## Ag2SrSnCl6 (R3)
PET-MAD-S 1.6 (machine-learned potential) results
lowest zone-center optical phonon frequency (negative if imaginary): 40.52 1/cm